Simulation summary

formula & system & theory & bond length O-P [Å] & shortest hydrogen-bond length from H to its acceptor (accepted from O) [Å] & height above the adsorbate-free surface's top heavy atom [Å] \\
\hline
hydroxylated α-Al2O3(0001) surface with 15.3 bridging OH groups per nm² & O atom (in a molecule with no bond to the surface; bonded to P; accepting 2 H bonds from O) of intact adsorbed BuPO3H2, coverage 0.73 × 10¹⁴ cm⁻² & r2SCAN+rVV10 & 1.50 & 1.90 & 2.3 \\